Simulation summary

## amorphous In-Ga mixed oxide with a molar In-to-Ga ratio of 2:1, O atom (bonded to 3 In at 2.07 to 2.13 Å), quenched structure 7, no defects
r²SCAN with semicore states results
remark: such values missed their lab check; a learned potential made the glass
quadrupole coupling C_Q of ¹⁷O: 4.37 MHz